Crystal; Space group; Theory; Bulk modulus B [GPa]
trigonal Mg4S7SeZn4; P3m1, #156; PET-OMat-S (machine-learned potential); 59
rhombohedral SSeTe2Zn4; R3m, #160; Stillinger-Weber (force field); 86
hexagonal Ag4Ga2ScZr; P-6m2, #187; MACE-MPA-0 (machine-learned potential); 99
monoclinic Au4KRbTe4Tl2; C2/m, #12; PET-MAD-S 1.6 (machine-learned potential); 33